DFT results

Formula; System; Functional; Remark; Offset of the highest occupied level from that of the polar Pca2_1 phase, aligned at the anions [eV]; E_CBM − E_CBM(polar Pca21 phase), aligned at the anions [eV]
monoclinic P21/c Hf0.25Zr0.75O2 doped with 3.12% Si on the cation sites; stress-free, Zr24Hf7SiO64 SQS supercell, one configuration; HSE06 on r2SCAN+rVV10 geometries; not checked against measurements; 0.06; -0.23